Computed values

## Ca/Ti co-doped zinc-blende Al0.67Sc0.33N (8.33% Ca and 8.33% Ti, as fractions of cation sites), zero stress, one Al24Sc16Ti4Ca4N48 special quasirandom structure (SQS)
r2SCAN+rVV10 results
mean Bader charge on Al atoms: 2.48 e
mean Bader charge on Sc atoms: 1.86 e
mean Bader charge on Ca atoms: 1.42 e
mean Bader charge on Ti atoms: 2.01 e
mean Bader charge on N atoms: -2.14 e

## zinc blende AlN with Ti on 2.08% of the cation sites and C on 2.08% of the anion sites, stress-free, one quasi-random Al47TiCN47 cell
r2SCAN+rVV10 results
mean Bader charge on Al atoms: 2.49 e
mean Bader charge on Ti atoms: 1.92 e
mean Bader charge on N atoms: -2.48 e
mean Bader charge on C atoms: -2.54 e

## antipolar orthorhombic (Pbca) HfO2 with Al on 12.5% of the cation sites and compensating vacancies on 3.12% of the O sites, clamped to the polar phase's (111) plane at -2% biaxial strain, in its own lowest orientation, one quasi-random Hf28Al4O62 cell
r2SCAN+rVV10 results
mean Bader charge on Al atoms: 2.60 e
mean Bader charge on Hf atoms: 2.72 e
mean Bader charge on O atoms: -1.40 e

## monoclinic (P21/c) Hf0.5Zr0.5O2 with Al on 6.25% of the cation sites and Ta on 6.25% of the cation sites, clamped to the polar phase's (001) plane at 0% biaxial strain, in its own lowest orientation, one quasi-random Hf14Zr14Al2Ta2O64 cell
r2SCAN+rVV10 results
mean Bader charge on Al atoms: 2.60 e
mean Bader charge on Hf atoms: 2.72 e
mean Bader charge on Zr atoms: 2.68 e
mean Bader charge on Ta atoms: 3.04 e
mean Bader charge on O atoms: -1.36 e